Calculated properties

Within r2SCAN meta-GGA, monoclinic scandium(III) sulfide(100) (space group C2/m, #12) is found to have an ionization energy of 6.7 eV.
cubic actinium phosphide(100) (space group Fm-3m, #225) was studied in r2SCAN meta-GGA, where its ionization energy equals 3.7 eV.
orthorhombic BaSnGe(001) (space group Pnma, #62) was studied in r2SCAN meta-GGA, where its ionization energy equals 3.5 eV.
orthorhombic LaSeS(201) (space group Pnma, #62) was studied in r2SCAN meta-GGA, where its ionization energy equals 4.2 eV.
The (010) surface of Cs4CdPdTe4 (space group Ibam) was studied in r2SCAN+rVV10, where its ionization energy equals 3.0 eV.
anti-K2NiF4-type Ca4Bi2O(001) was studied in r2SCAN meta-GGA, where its ionization energy equals 3.7 eV.
Within r2SCAN+rVV10, the (100) surface of (ClF2)(AsF6) (space group C2/c) is found to have an ionization energy of 9.7 eV.
The (001) surface of Ca4LaBiTa2O12 (space group P21) was studied in r2SCAN meta-GGA, where its ionization energy equals 5.2 eV.